compound  symmetry  system  functional  remark  magnetic moment [μB per atom]
HgCoPb₂O₄  P4/mmm  -  rVV10  -  0.20
SnNi₄Nb  F4̄3m  cell parameters taken from ZrNi₄Sn  PBEsol  -  0.13
MnSr₂BaF₁₀  Cmcm  -  PBE+U  -  0.21
Au₃Pd₂Pt₂Rh  P2/m  ε_biax = -3% in the (001) plane, all other strains zero  PBE  doubtful  0.00